Relaxed structures from a DFT study of these cases:
- an O vacancy with added NH near the interface of monoclinic HfO2(001) on amorphous SiO2
- an O vacancy near the interface of monoclinic HfO2(001) on amorphous SiO2

They can include metastable forms and reference structures, such as a clean host or a free molecule. Learned potentials proposed many of the starting structures, and made any amorphous part.

A periodic cell (HHf50NO177Si39, charge +3, net moment 1 μB), relaxed in r2SCAN:
268
Lattice="11.4649 0 0 0.1224 11.5557 0 0 0 26.6217" pbc="T T T"
O 10.512 1.831 0.123
O 0.54 4.072 0.06
O 2.925 8.628 0.114
O 7.965 8.831 0.104
O 3.468 11.321 0.087
O 1.199 6.729 0.218
O 6.209 4.141 0.308
O 2.824 2.295 0.513
O 9.659 5.313 0.503
O 0.631 9.309 0.526
O 7.488 0.257 0.63
Hf 5.717 11.402 0.648
O 5.503 6.993 0.769
Hf 3.591 6.768 0.957
Hf 10.036 9.008 0.964
Hf 0.818 2.23 1.212
Hf 7.813 4.485 1.243
Hf 4.764 3.178 1.349
Hf 9.164 0.772 1.401
Hf 2.448 10.099 1.542
Hf 0.16 5.576 1.562
Hf 6.867 7.992 1.661
O 1.23 0.31 1.792
O 8.36 2.684 1.844
O 3.662 4.885 1.769
O 5.89 9.727 1.893
O 10.673 7.349 2.017
O 5.519 1.458 2.365
O 10.179 10.687 2.431
O 0.952 3.774 2.544
O 7.793 6.167 2.47
O 3.335 8.357 2.59
O 8.656 8.672 2.73
O 10.863 1.743 2.762
O 6.346 4.025 2.835
O 1.716 6.269 2.819
O 3.896 10.969 2.784
O 3.573 2.837 3.225
O 10.342 5.093 3.222
O 8.175 0.543 3.295
O 1.286 9.728 3.282
O 5.937 7.581 3.505
Hf 7.191 2.286 3.667
Hf 2.668 4.607 3.667
Hf 9.536 6.961 3.693
Hf 4.885 9.347 3.727
Hf 0.384 11.547 3.65
Hf 4.023 1.052 4.007
Hf 10.906 3.348 4.138
Hf 6.367 5.689 4.148
Hf 1.817 7.926 4.107
Hf 8.734 10.299 4.091
O 1.989 0.774 4.433
O 4.367 5.39 4.48
O 6.718 10.025 4.471
O 8.907 2.989 4.562
O 11.273 7.537 4.586
O 5.912 1.304 5.052
O 1.347 3.623 5.103
O 8.262 5.915 5.127
O 10.606 10.534 5.087
O 3.696 8.233 5.173
O 11.201 1.458 5.378
O 6.651 3.775 5.401
O 2.103 6.069 5.416
O 8.996 8.38 5.384
O 4.421 10.71 5.353
O 3.648 2.051 5.911
O 10.542 4.417 5.95
O 1.418 8.973 5.926
O 8.348 11.328 5.955
O 6.002 6.598 6.059
Hf 1.654 1.728 6.27
Hf 8.538 4.051 6.332
Hf 3.98 6.369 6.332
Hf 10.91 8.619 6.324
Hf 6.348 10.958 6.261
Hf 9.977 0.406 6.73
Hf 5.378 2.742 6.689
Hf 0.818 5.063 6.743
Hf 3.16 9.651 6.719
Hf 7.744 7.347 6.757
O 4.425 4.535 7.131
O 6.774 9.125 7.115
O 2.184 11.432 7.077
O 9.133 2.284 7.261
O 11.381 6.861 7.275
O 6.322 1.059 7.683
O 1.682 3.369 7.712
O 10.95 10.263 7.7
O 8.625 5.67 7.777
O 4.059 7.958 7.795
O 4.859 10.53 7.924
O 0.165 1.264 8.014
O 7.082 3.621 8.01
O 2.496 5.939 8.035
O 9.388 8.19 8.042
O 4.329 2.411 8.536
O 2.044 9.268 8.512
O 8.901 0.073 8.58
O 11.153 4.689 8.624
O 6.708 7.044 8.708
Hf 7.978 1.869 8.914
Hf 3.408 4.228 8.908
Hf 5.73 8.817 8.927
Hf 1.159 11.065 8.891
Hf 10.249 6.504 9.03
Hf 4.864 0.583 9.232
Hf 0.195 2.901 9.332
Hf 7.167 5.212 9.409
Hf 2.59 7.536 9.41
Hf 9.416 9.791 9.357
O 2.844 0.202 9.66
O 7.417 9.582 9.745
O 5.158 4.889 9.864
O 0.57 7.131 9.982
O 9.722 2.148 10.163
O 2.073 3.195 10.244
O 6.691 0.839 10.291
O 11.275 10.139 10.311
O 9.023 5.381 10.384
O 7.445 3.318 10.549
O 4.434 7.794 10.455
O 5.136 10.239 10.541
O 0.62 1.038 10.571
O 2.89 5.601 10.594
O 9.727 7.967 10.737
O 4.471 1.639 11.03
O 2.136 8.987 11.09
O 11.299 3.865 11.24
O 9.015 10.852 11.222
Hf 2.54 1.416 11.256
Hf 10.411 0.44 11.543
O 6.765 6.129 11.531
Hf 4.768 5.896 11.622
Hf 0.184 8.286 11.579
Hf 7.045 10.493 11.624
Hf 9.254 3.697 11.677
Hf 6.269 2.254 11.846
Hf 3.863 9.433 11.919
Hf 1.57 4.647 11.987
O 1.533 6.901 12.449
Hf 8.401 7.084 12.4
O 7.456 8.788 12.404
O 5.068 3.878 12.512
O 2.656 11.354 12.544
O 2.557 2.916 12.783
O 7.256 0.704 12.877
O 9.801 1.815 12.926
O 11.524 10.906 12.898
O 4.031 7.712 13.012
O 5.352 10.629 13.031
O 7.753 3.027 13.082
O 9.415 5.112 13.07
O 3.311 5.377 13.228
O 10.557 7.272 13.162
Si 3.995 3.162 13.548
O 4.77 1.654 13.591
O 0.508 4.907 13.607
Si 2.723 6.857 13.56
Si 1.484 10.924 13.601
Si 8.36 1.599 13.794
Si 10.655 5.76 13.929
O 1.868 9.346 13.854
Si 5.027 0.135 14.25
O 9.154 11.402 14.31
O 8.03 6.945 14.351
O 1.361 0.111 15.049
O 3.907 11.047 15.023
O 3.784 3.523 15.06
O 2.204 7.208 15.067
N 9.943 11.266 15.33
O 6.126 0.349 15.386
O 8.104 1.929 15.393
Si 1.57 8.672 15.357
O 10.499 5.59 15.518
O 11.442 8.818 15.533
H 10.071 0.588 15.792
Si 8.041 7.502 15.852
O 8.851 8.93 15.866
Si 10.212 9.676 16.141
Si 2.692 11.129 16.062
Si 6.795 1.514 16.305
O 6.562 7.782 16.385
O 5.828 2.803 16.52
Si 4.446 3.667 16.527
O 2.296 9.599 16.458
O 4.608 5.252 16.752
O 8.73 6.577 17.003
Si 10.155 5.826 17.09
O 2.934 0.483 17.285
O 3.34 3.083 17.537
O 4.373 7.824 17.601
O 10.532 10.207 17.6
O 7.115 0.832 17.73
O 11.338 6.782 17.672
Si 5.907 8.366 17.74
O 6.231 9.947 17.75
Si 3.998 6.259 17.884
O 2.403 6.109 17.961
O 10.076 4.553 18.112
Si 2.88 1.749 18.306
Si 6.979 11.062 18.67
O 1.353 1.826 18.77
Si 1.051 6.465 18.76
O 6.463 7.773 19.149
Si 10.076 10.566 19.135
O 4.733 5.794 19.245
O 8.458 10.611 19.186
O 10.655 0.412 19.488
O 3.941 1.514 19.463
O 1.293 7.778 19.639
Si 10.658 4.386 19.66
O 0.585 5.218 19.672
O 5.96 11.295 19.897
Si 0.286 1.512 19.952
Si 5.963 6.502 20.026
O 10.917 2.871 20.127
O 10.695 9.412 20.073
O 7.206 5.506 20.23
O 1.778 10.176 20.478
Si 4.785 0.751 20.605
Si 0.714 8.947 20.565
O 9.66 4.987 20.77
O 1.125 1.028 21.265
O 5.75 1.805 21.331
Si 8.205 5.075 21.434
O 3.649 0.045 21.547
O 5.365 6.882 21.488
Si 2.173 11.275 21.621
O 7.676 3.636 22.023
O 5.148 4.243 21.962
O 0.603 8.465 22.102
Si 6.181 3.033 22.269
Si 4.985 5.741 22.571
O 8.221 6.231 22.592
O 1.728 10.63 23.061
O 3.508 5.852 23.151
Si 0.787 9.332 23.452
O 6.03 2.43 23.781
O 5.985 5.848 23.842
Si 7.387 6.612 23.941
O 10.811 9.784 24.004
O 7.12 8.172 24.238
O 10.153 0.683 24.34
O 11.202 2.987 24.426
O 1.753 4.578 24.391
O 8.307 10.41 24.511
O 3.537 1.421 24.571
Si 3.24 5.137 24.583
O 1.398 8.399 24.617
Si 4.836 2.403 24.849
O 10.778 5.528 24.75
Si 9.833 10.754 24.82
O 4.204 3.877 24.947
Si 0.348 4.342 25.063
Si 11.098 1.612 25.212
O 8.19 6.027 25.23
Si 7.297 9.401 25.281
O 1.143 1.095 25.694
O 3.461 6.173 25.749
Si 9.712 6.221 25.74
O 5.965 10.187 25.717
Si 2.784 1.093 25.967
O 10.17 7.727 26.013
Si 1.424 8.208 26.208
O 5.263 1.808 26.328
O 9.997 10.766 26.448

A periodic cell (HHf50NO177Si39, charge +3, net moment 1 μB), relaxed in r2SCAN:
268
Lattice="11.4649 0 0 0.1224 11.5557 0 0 0 26.6217" pbc="T T T"
O 0.546 4.07 0.046
O 10.497 1.834 0.102
O 2.92 8.625 0.123
O 7.962 8.835 0.114
O 3.458 11.307 0.091
O 1.193 6.729 0.204
O 6.164 4.133 0.289
O 2.802 2.285 0.501
O 9.681 5.291 0.549
O 0.621 9.313 0.529
O 7.47 0.256 0.615
Hf 5.702 11.392 0.653
O 5.5 6.988 0.765
Hf 3.589 6.766 0.952
Hf 10.027 9.011 0.971
Hf 0.798 2.231 1.203
Hf 7.774 4.493 1.218
Hf 4.738 3.169 1.349
Hf 9.144 0.782 1.39
Hf 0.164 5.578 1.569
Hf 2.439 10.097 1.554
Hf 6.859 7.99 1.668
O 1.224 0.316 1.792
O 8.332 2.692 1.815
O 3.643 4.884 1.762
O 5.881 9.725 1.893
O 10.677 7.358 2.018
O 5.503 1.454 2.359
O 10.165 10.694 2.424
O 0.944 3.773 2.536
O 7.786 6.165 2.461
O 3.328 8.357 2.592
O 10.841 1.751 2.733
O 8.649 8.673 2.726
O 6.328 4.03 2.817
O 1.714 6.275 2.822
O 3.889 10.968 2.785
O 3.555 2.835 3.219
O 10.358 5.113 3.235
O 8.163 0.553 3.28
O 1.271 9.731 3.281
O 5.928 7.58 3.503
Hf 0.243 0 3.639
Hf 7.174 2.294 3.657
Hf 2.661 4.611 3.668
Hf 9.536 6.968 3.693
Hf 4.877 9.348 3.734
Hf 4.012 1.053 4.01
Hf 10.893 3.351 4.127
Hf 6.359 5.687 4.146
Hf 1.813 7.934 4.116
Hf 8.714 10.308 4.089
O 1.978 0.759 4.437
O 8.89 3.013 4.531
O 4.359 5.384 4.482
O 6.705 10.032 4.463
O 11.269 7.549 4.589
O 5.898 1.31 5.041
O 1.339 3.627 5.098
O 8.255 5.923 5.115
O 10.596 10.537 5.094
O 3.69 8.237 5.176
O 11.179 1.463 5.318
O 6.635 3.776 5.388
O 2.099 6.076 5.416
O 8.99 8.389 5.373
O 4.413 10.715 5.354
O 3.633 2.067 5.901
O 10.534 4.408 5.945
O 1.411 9.002 5.927
O 8.328 11.341 5.928
O 5.998 6.596 6.053
Hf 1.63 1.744 6.246
Hf 8.524 4.057 6.318
Hf 3.977 6.361 6.343
Hf 10.9 8.635 6.321
Hf 6.333 10.973 6.266
Hf 9.963 0.422 6.709
Hf 5.361 2.744 6.692
Hf 0.806 5.078 6.739
Hf 7.743 7.353 6.747
Hf 3.165 9.651 6.728
O 6.767 9.13 7.095
O 2.229 11.466 7.107
O 9.097 2.282 7.219
O 4.42 4.535 7.151
O 11.376 6.874 7.251
O 6.291 1.067 7.671
O 1.679 3.388 7.714
O 10.958 10.274 7.741
O 8.621 5.672 7.761
O 4.06 7.964 7.785
O 0.153 1.305 7.887
O 4.851 10.532 7.933
O 7.069 3.627 7.992
O 2.493 5.94 8.038
O 9.392 8.214 8.029
O 8.883 0.076 8.522
O 4.292 2.4 8.544
O 2.036 9.27 8.514
O 11.136 4.717 8.604
O 6.702 7.038 8.681
Hf 1.157 11.094 8.844
Hf 7.955 1.86 8.891
Hf 3.376 4.211 8.928
Hf 5.75 8.82 8.91
Hf 10.243 6.526 9.007
Hf 4.796 0.589 9.27
Hf 0.199 2.917 9.295
Hf 7.143 5.212 9.389
Hf 2.597 7.543 9.406
Hf 9.455 9.832 9.379
O 7.473 9.544 9.723
O 2.821 0.089 9.769
O 5.144 4.861 9.871
O 0.57 7.151 9.946
O 9.715 2.175 10.12
O 6.643 0.856 10.252
O 0.572 1.054 10.318
O 2.065 3.143 10.273
O 8.977 5.46 10.39
O 4.461 7.752 10.42
O 7.427 3.317 10.522
O 5.221 10.221 10.51
O 11.32 10.159 10.48
O 2.864 5.57 10.604
O 9.747 7.973 10.715
O 4.382 1.573 11.099
O 2.18 8.936 11.108
O 9.016 11.001 11.099
O 11.289 3.898 11.219
Hf 2.378 1.312 11.341
O 6.734 6.151 11.519
Hf 10.462 0.544 11.56
Hf 4.746 5.87 11.614
Hf 0.214 8.27 11.567
Hf 7.113 10.505 11.587
Hf 9.209 3.691 11.651
Hf 6.228 2.24 11.815
Hf 3.942 9.448 11.862
Hf 1.568 4.606 12.016
Hf 8.445 7.064 12.259
O 1.508 6.889 12.429
O 7.616 8.816 12.385
O 5.025 3.824 12.518
O 2.996 11.168 12.643
O 0.73 0.666 12.715
O 7.248 0.729 12.83
O 9.749 1.977 12.82
O 2.55 2.888 12.808
O 9.368 5.123 13.038
O 4.019 7.782 13.017
O 5.501 10.523 13.041
O 7.678 3.058 13.065
O 3.307 5.435 13.232
O 10.54 7.254 13.165
O 10.18 10.985 13.436
Si 4 3.044 13.55
Si 2.715 6.914 13.513
O 0.485 4.904 13.646
Si 1.687 11.23 13.643
O 4.74 1.541 13.672
Si 8.366 1.64 13.765
O 1.265 9.642 13.829
Si 10.612 5.736 13.897
N 9.228 0.037 14.243
Si 5.094 0.001 14.26
O 7.992 6.941 14.297
O 2.153 7.43 14.944
O 3.813 3.553 15.021
H 9.008 10.952 14.96
O 1.727 0.338 15.106
O 4.084 10.759 15.108
Si 1.361 8.799 15.275
O 6.207 0.259 15.38
O 8.061 1.962 15.368
O 10.316 5.508 15.495
Si 7.993 7.712 15.647
O 8.705 9.198 15.638
O 11.3 8.565 15.683
Si 2.867 11.082 16.11
Si 6.808 1.472 16.285
O 2.119 9.667 16.403
O 5.784 2.708 16.534
Si 4.437 3.61 16.498
O 6.71 7.604 16.554
Si 10.008 8.857 16.556
O 4.652 5.182 16.781
O 9.308 7.303 16.891
Si 10.331 5.912 17.041
O 3.217 0.351 17.376
O 3.282 3.018 17.451
O 0.225 6.619 17.51
O 7.138 0.801 17.724
O 4.493 7.75 17.696
O 10.257 9.884 17.711
Si 6.011 8.312 17.848
O 6.325 9.882 17.753
Si 4.171 6.168 17.974
O 9.917 4.84 18.181
O 2.61 6.005 18.238
Si 2.918 1.687 18.273
O 1.354 1.642 18.613
Si 6.942 11.075 18.686
Si 1.181 6.391 18.817
Si 9.965 10.489 19.215
O 10.625 0.323 19.338
O 5.014 5.688 19.255
O 6.601 7.777 19.259
O 8.364 10.639 19.358
O 3.889 1.675 19.536
O 1.188 7.757 19.637
Si 10.623 4.395 19.651
O 0.577 5.169 19.671
Si 0.243 1.445 19.774
O 10.866 2.819 19.815
O 5.808 11.314 19.805
Si 6.132 6.473 20.112
O 10.619 9.4 20.208
O 7.399 5.524 20.336
O 1.722 10.151 20.458
Si 4.719 0.791 20.601
Si 0.666 8.924 20.603
O 9.765 4.852 20.926
O 1.029 1.024 21.145
O 5.761 1.747 21.364
O 3.563 0.074 21.51
O 5.447 6.845 21.53
Si 8.301 5 21.574
Si 2.089 11.294 21.571
O 5.197 4.213 21.958
O 7.706 3.56 22.082
O 0.625 8.428 22.134
Si 6.195 2.981 22.298
Si 5.021 5.697 22.596
O 8.299 6.132 22.748
O 1.643 10.674 23.02
O 3.531 5.832 23.13
Si 0.763 9.345 23.459
O 6.013 2.404 23.808
O 5.997 5.787 23.884
Si 7.388 6.559 24.04
O 10.773 9.765 23.991
O 10.138 0.673 24.326
O 7.124 8.128 24.274
O 11.234 2.966 24.407
O 1.709 4.656 24.359
O 8.282 10.394 24.503
O 3.514 1.394 24.568
Si 3.218 5.143 24.57
O 1.405 8.445 24.628
O 10.706 5.485 24.757
Si 9.808 10.747 24.813
Si 4.801 2.386 24.857
O 4.148 3.853 24.916
Si 0.329 4.34 25.056
Si 11.092 1.595 25.2
Si 7.285 9.386 25.294
O 8.139 5.996 25.373
O 1.126 1.059 25.689
O 3.469 6.173 25.735
O 5.948 10.166 25.719
Si 9.699 6.199 25.793
Si 2.764 1.072 25.969
O 10.155 7.709 26.021
Si 1.419 8.216 26.215
O 5.232 1.798 26.331
O 9.983 10.762 26.437

A periodic cell (HHf50NO177Si39, charge +3, net moment 1 μB), relaxed in r2SCAN:
268
Lattice="11.4649 0 0 0.1224 11.5557 0 0 0 26.6217" pbc="T T T"
O 10.5 1.838 0.12
O 0.543 4.075 0.057
O 2.909 8.628 0.098
O 7.962 8.83 0.113
O 3.457 11.316 0.091
O 1.186 6.736 0.202
O 6.191 4.139 0.309
O 2.813 2.291 0.515
O 9.669 5.309 0.526
O 0.62 9.317 0.506
O 7.474 0.258 0.64
Hf 5.706 11.394 0.654
O 5.489 7.003 0.775
Hf 3.576 6.773 0.952
Hf 10.03 9.013 0.965
Hf 0.807 2.236 1.209
Hf 7.799 4.49 1.238
Hf 9.153 0.779 1.403
Hf 4.752 3.176 1.353
Hf 2.436 10.097 1.537
Hf 0.162 5.583 1.562
Hf 6.861 7.991 1.667
O 1.222 0.314 1.794
O 8.346 2.689 1.842
O 3.656 4.889 1.772
O 5.892 9.73 1.905
O 10.675 7.359 2.02
O 5.514 1.463 2.377
O 10.172 10.694 2.437
O 0.949 3.78 2.544
O 7.79 6.171 2.47
O 3.33 8.367 2.587
O 10.853 1.752 2.749
O 8.652 8.678 2.737
O 6.341 4.033 2.836
O 1.72 6.28 2.816
O 3.891 10.972 2.783
O 3.562 2.837 3.229
O 10.35 5.107 3.231
O 8.173 0.551 3.306
O 1.273 9.729 3.276
O 5.932 7.582 3.512
Hf 0.371 11.552 3.643
Hf 7.182 2.293 3.671
Hf 2.668 4.614 3.666
Hf 9.538 6.969 3.694
Hf 4.882 9.351 3.732
Hf 4.022 1.053 4.012
Hf 10.9 3.353 4.133
Hf 1.817 7.936 4.111
Hf 8.724 10.304 4.101
Hf 6.365 5.692 4.153
O 1.985 0.764 4.438
O 4.367 5.385 4.495
O 6.714 10.029 4.483
O 8.9 3.006 4.555
O 11.274 7.551 4.59
O 5.909 1.304 5.062
O 1.345 3.625 5.106
O 8.261 5.92 5.126
O 10.602 10.535 5.106
O 3.696 8.234 5.18
O 11.183 1.456 5.338
O 6.644 3.773 5.403
O 2.104 6.077 5.416
O 8.996 8.385 5.388
O 4.419 10.713 5.357
O 3.645 2.063 5.912
O 1.419 9 5.927
O 10.543 4.408 5.956
O 8.341 11.329 5.974
O 6.008 6.6 6.071
Hf 1.641 1.739 6.246
Hf 8.534 4.059 6.329
Hf 3.984 6.364 6.347
Hf 10.909 8.637 6.324
Hf 6.34 10.969 6.275
Hf 9.976 0.42 6.733
Hf 5.372 2.742 6.702
Hf 0.818 5.081 6.741
Hf 3.172 9.647 6.731
Hf 7.752 7.354 6.759
O 6.781 9.131 7.123
O 2.231 11.458 7.104
O 4.435 4.534 7.157
O 9.11 2.28 7.257
O 11.374 6.871 7.253
O 6.316 1.062 7.702
O 1.697 3.387 7.72
O 10.964 10.271 7.746
O 8.63 5.679 7.77
O 4.082 7.966 7.805
O 0.169 1.306 7.902
O 4.858 10.534 7.935
O 7.079 3.632 8.004
O 2.506 5.942 8.035
O 9.404 8.223 8.05
O 2.046 9.266 8.512
O 8.941 0.088 8.623
O 4.319 2.399 8.56
O 11.158 4.717 8.615
O 6.73 7.049 8.719
Hf 1.161 11.082 8.849
Hf 7.948 1.857 8.904
Hf 3.398 4.215 8.932
Hf 5.769 8.826 8.932
Hf 10.257 6.529 9.016
Hf 4.802 0.573 9.277
Hf 0.238 2.919 9.282
Hf 7.158 5.211 9.404
Hf 2.614 7.542 9.417
Hf 9.475 9.8 9.421
O 2.822 0.105 9.762
O 7.488 9.601 9.755
O 5.168 4.857 9.888
O 0.583 7.153 9.934
O 9.716 2.154 10.188
O 6.654 0.837 10.295
O 0.58 1.065 10.328
O 2.083 3.142 10.273
O 9.015 5.397 10.371
O 7.434 3.292 10.528
O 4.482 7.746 10.453
O 5.214 10.22 10.514
O 11.334 10.18 10.471
O 2.891 5.568 10.592
O 9.757 7.967 10.726
O 4.373 1.568 11.101
O 2.193 8.937 11.093
O 11.296 3.859 11.227
O 9.092 10.901 11.313
Hf 2.374 1.297 11.355
Hf 10.431 0.618 11.519
Hf 9.241 3.756 11.641
Hf 4.764 5.873 11.632
O 6.766 6.107 11.564
Hf 0.22 8.262 11.571
Hf 7.119 10.518 11.628
Hf 6.188 2.254 11.802
Hf 3.94 9.439 11.878
Hf 1.59 4.604 12.007
O 1.524 6.874 12.384
Hf 8.414 7.081 12.422
O 7.523 8.798 12.389
O 4.978 3.805 12.511
O 2.929 11.162 12.622
O 0.589 0.578 12.743
O 2.524 2.859 12.822
O 7.272 0.794 12.902
O 9.655 1.907 12.929
O 5.489 10.576 13.01
O 7.587 3.222 13.069
O 9.431 5.102 13.084
O 3.986 7.795 13.056
O 3.308 5.433 13.228
O 10.568 7.26 13.163
Si 2.687 6.902 13.521
Si 3.97 3.031 13.573
O 0.523 4.906 13.613
Si 1.624 11.178 13.637
O 4.71 1.53 13.68
Si 8.221 1.877 13.743
O 1.222 9.585 13.792
Si 10.671 5.754 13.945
Si 5.188 11.546 14.273
O 8.056 6.967 14.366
N 10.273 11.092 14.828
O 2.039 7.371 14.929
O 3.809 3.549 15.04
O 1.75 0.288 15.08
O 4.077 10.683 15.073
O 8.075 1.866 15.348
Si 1.271 8.752 15.274
O 6.162 0.244 15.398
O 10.521 0.711 15.383
O 10.497 5.572 15.53
O 11.2 8.646 15.696
Si 8.039 7.598 15.841
O 8.639 9.125 15.773
Si 10.07 9.781 16.004
Si 2.867 11.007 16.087
Si 6.794 1.425 16.302
H 10.563 0.616 16.358
O 6.549 7.702 16.41
O 2.096 9.609 16.365
O 5.816 2.701 16.506
Si 4.443 3.582 16.523
O 4.648 5.146 16.825
O 8.87 6.808 16.998
Si 10.209 5.913 17.094
O 3.208 0.278 17.351
O 10.311 10.466 17.438
O 3.309 2.93 17.459
O 4.381 7.745 17.649
O 7.148 0.765 17.726
O 11.462 6.767 17.666
Si 5.911 8.306 17.764
O 6.215 9.89 17.769
Si 4.048 6.171 17.942
O 2.463 5.985 18.027
O 10.04 4.66 18.137
Si 2.928 1.599 18.278
O 1.367 1.554 18.646
Si 6.964 11.01 18.681
Si 1.121 6.433 18.79
Si 10.03 10.563 19.055
O 6.499 7.731 19.169
O 8.42 10.547 19.247
O 4.801 5.729 19.298
O 10.605 0.374 19.531
O 3.921 1.554 19.519
Si 10.671 4.389 19.648
O 0.586 5.23 19.717
O 1.401 7.745 19.665
O 10.756 9.337 19.816
Si 0.301 1.447 19.876
O 5.923 11.287 19.88
O 10.998 2.849 19.954
Si 6.023 6.466 20.061
O 7.275 5.483 20.273
O 1.77 10.186 20.444
Si 0.725 8.941 20.489
Si 4.776 0.743 20.622
O 9.703 4.876 20.839
O 1.136 1.038 21.219
O 5.761 1.768 21.363
Si 8.246 5.022 21.486
O 5.421 6.859 21.518
O 3.641 0.024 21.557
Si 2.16 11.275 21.598
O 5.169 4.219 21.979
O 0.51 8.521 22.041
O 7.69 3.59 22.065
Si 6.19 3 22.295
Si 5.008 5.716 22.588
O 8.256 6.176 22.649
O 1.693 10.632 23.032
O 3.524 5.841 23.148
Si 0.744 9.34 23.416
O 6.027 2.41 23.809
O 5.993 5.819 23.872
Si 7.393 6.583 23.974
O 10.781 9.789 24.003
O 10.133 0.689 24.343
O 7.132 8.15 24.253
O 11.205 2.986 24.423
O 1.74 4.598 24.379
O 8.283 10.412 24.519
O 3.526 1.41 24.577
Si 3.235 5.133 24.579
O 1.367 8.403 24.583
O 10.757 5.521 24.756
Si 9.81 10.761 24.822
Si 4.822 2.393 24.862
O 4.184 3.864 24.95
Si 0.342 4.345 25.06
Si 11.087 1.613 25.211
O 8.173 6.011 25.287
Si 7.288 9.389 25.289
O 1.129 1.091 25.697
O 3.458 6.167 25.748
O 5.953 10.167 25.73
Si 9.708 6.215 25.762
Si 2.77 1.087 25.971
O 10.16 7.724 26.018
Si 1.408 8.214 26.179
O 5.248 1.801 26.341
O 9.98 10.773 26.451
